| compound | space group | case | functional | remark | classical hole-capture energy barrier from the crossing of the configuration-coordinate curves, initial charge +3 [eV] | Marcus-theory energy barrier to hole capture, initial charge +3 [eV] |
|---|---|---|---|---|---|---|
| monoclinic hafnium oxide | P21/c | Se_O, O site with 3 Hf ligands, mean bond length 2.08 Å, net spin moment 0 μB when the charge is +4 and 1 μB when it is +3, metastable geometry at charge +4 | DD-r2SCAN | it has rearranged away from the named sites; one charge is never the lowest (negative U); the host also self-traps holes; such barriers missed their lab check, and real ones can be far lower | 0.02 | 0.01 |